Compound	Case	Method	Remark	Result
substitutional F on the O site in amorphous In-Ga-O (In:Ga = 1:5)	O site, originally CN = 3 with r(O–Ga) = 1.83, 1.85 Å and r(O–In) = 2.13 Å	HSE06 (relaxed in HSE06)	a learned potential made the glass; not checked against measurements; one site in one model; the ion has left its site, so it's more like an interstitial near a neutral vacancy	(1+/1−) thermodynamic transition level below the conduction band edge -0.21 eV
single O2 molecule in an interstitial position in amorphous 1:1 In-Zn oxide	at a void-edge site hosting molecular O2 (S = 1) at q = 0, neither O coordinated to a metal	HISS	a learned potential made the glass; not checked against measurements, and a related check on crystals missed; one site in one model	(0/2−) thermodynamic transition level below the conduction band edge 1.55 eV; (0/1−) thermodynamic transition level below the conduction band edge 2.79 eV; (1−/2−) thermodynamic transition level below the conduction band edge 0.32 eV
F on O's site in amorphous InGaZnO4	at an O site originally bonded to Ga at 1.81 Å, Zn at 2.00 Å, In at 2.10 Å	r²SCAN	a learned potential made the glass; not checked against measurements; one site in one model; in a larger cell the conduction band may take its electrons; includes a lasting rearrangement of the glass	(1+/1−) thermodynamic transition level below the conduction band edge -1.06 eV
self-trapped-hole peroxide center with net charge +2 in amorphous In-Zn mixed oxide ([In]:[Zn] = 5:1)	on atoms within a few Å of an O site at the VBM, initially bonded to Zn (1.90 Å), In (2.09 Å) and In (2.22 Å)	HISS	a learned potential made the glass; not checked against measurements, and a related check on crystals missed; one site in one model	(2+/0) thermodynamic transition level below the conduction band edge 1.43 eV; (2+/0) thermodynamic transition level above the valence band edge 1.50 eV
self-trapped holes (a peroxide at charge +2) in amorphous In-Ga oxide (In:Ga = 3:1)	on atoms within a few Å of an O site at the top of the valence band, originally bonded to In at 2.02 Å, In at 2.05 Å, In at 2.10 Å	HSE	a learned potential made the glass; not checked against measurements, and a related check on crystals missed; one site in one model	(2+/0) thermodynamic transition level below the conduction band edge 1.36 eV; (2+/0) thermodynamic transition level above the valence band edge 1.00 eV
vacant O site in amorphous In–Ga oxide (In:Ga = 2:1)	realization no. 3 of the 180-atom cell	HSE06 (relaxed in HSE06)	a learned potential made the glass; not checked against measurements; the RPA puts such levels lower in energy	E_CBM − ε(+2/0), each charge state in its own ground-state site -0.34 eV
a-In-Ga-Zn-O (In:Ga:Zn = 1:1:2) containing an O_i defect	site relaxing to an O–O peroxide dimer in the 0 charge state, with two Ga neighbors at 1.89 and 1.97 Å on one end, Zn at 2.10 Å and In at 2.14 Å on the other	HSE	a learned potential made the glass; not checked against measurements, and a related check on crystals missed; a single hole may be bound too weakly; one site in one model	(0/1−) thermodynamic transition level below the conduction band edge 0.75 eV; (0/1−) thermodynamic transition level above the valence band edge 1.82 eV
a-In-Ga-Zn-O (In:Ga:Zn = 3:1:2) containing an O_i defect	at a site where it rests at charge 0 as a peroxide ion, with O bonded to Zn at 2.02 Å, and O bonded to Zn at 1.93 Å, Ga at 1.98 Å, In at 2.39 Å	DD-PBE0	a learned potential made the glass; not checked against measurements, and a related check on crystals missed; a single hole may be bound too weakly; one site in one model	(0/1−) thermodynamic transition level below the conduction band edge 0.94 eV; (1−/2−) thermodynamic transition level below the conduction band edge 1.38 eV; (0/1−) thermodynamic transition level above the valence band edge 2.04 eV; (1−/2−) thermodynamic transition level above the valence band edge 1.60 eV
a-In-Ga-Zn-O (In:Ga:Zn = 4:1:1) containing an H_i defect	sample average	r²SCAN	a learned potential made the glass; not checked against measurements; the RPA puts such levels lower in energy	thermodynamic transition level (+1/-1) below EC (most favorable site per charge state, only hydride configurations at q = -1) -1.23 eV
freestanding monolayer h-BN with Sb substituted at the N site	-	rev-vdW-DF2	the conduction band edge is a weakly bound state; such values missed their lab check	(1+/0) thermodynamic transition level below the conduction band edge 4.89 eV; (0/1−) thermodynamic transition level below the conduction band edge -0.14 eV
substitutional F on the O site in amorphous In-Ga-O (In:Ga = 1:1)	oxygen position formerly bound to one gallium (1.83 Å) and two indium atoms (2.09, 2.10 Å)	HSE06 (relaxed in HSE06)	a learned potential made the glass; not checked against measurements; one site in one model; the ion has left its site, so it's more like an interstitial near a neutral vacancy	(1+/1−) thermodynamic transition level below the conduction band edge -0.61 eV
substitutional F on the O site in amorphous In-Zn-O (In:Zn = 1:5)	mean of the values at the individual sites	HSE	a learned potential made the glass; not checked against measurements; some of its traps are shallow in r2SCAN, and may ionise in a larger cell	(1+/1−) thermodynamic transition level below the conduction band edge -0.93 eV